Calculations on InBN₂ (Aem2) with rev-vdW-DF2 yield an orientationally averaged effective hole mass (harmonic average) of 1.138 mₑ.